crystal, symmetry, method, result
Y2CO, R-3m, HSE06 with spin-orbit coupling, "E_inv (HSE06, negative for inverted bands) 0.61 eV; HSE06 band gap including spin–orbit coupling 0.36 eV; HSE06 topologically non-trivial gap 0.00 eV"
SrMgPd, Pnma, "r2SCAN, for the best-conducting or the mean polarisation", energy ħω_pl of the lowest plasma resonance (highest-conductivity or mean polarisation) 6.97 eV